Task: estimate the LDA result for Al4PAs2Sb [R3m].
Answer: calculated minimum direct band gap 0.543 eV

Task: estimate the r2SCAN+D3(BJ) result for selenium disulphide (SeS2) [C2] (uniaxial strain ε = +1% along [010]).
Answer: strain energy Es 0.021 meV per atom and uniaxial stress (+ tensile, − compressive) 0.074 GPa